We ran HSE06 on a film of tetragonal AlGaAs2(112) [zincblende (110)] on cubic Si(110), coincidence cell 3 (remark: not checked against measurements) and found that its valence-band edge of AlGaAs2 above that of Si is -0.16 eV and its conduction-band edge of AlGaAs2 above that of Si is 0.48 eV. We ran r²SCAN+rVV10 with HSE06 band edges on a film of tetragonal ZnSnAs2(100) on tetragonal AlInP2(001) [zincblende (100)], coincidence cell 4 (remark: not checked against measurements) and found that its valence-band edge of ZnSnAs2 above that of AlInP2 is 0.84 eV and its conduction-band edge of ZnSnAs2 above that of AlInP2 is -0.70 eV. We ran r²SCAN+rVV10 with HSE06 band edges on R-3 ScCl3(0001) on P63/mmc WS2(0001) and found that its valence-band edge of ScCl3 above that of WS2 is -3.45 eV and its conduction-band edge of ScCl3 above that of WS2 is 0.20 eV. We ran r²SCAN+rVV10 with HSE06 band edges on F-43m AlAs(111)A on P-62m CaAgP(10-10) and found that its valence-band edge of AlAs above that of CaAgP is -1.06 eV and its conduction-band edge of AlAs above that of CaAgP is 0.78 eV.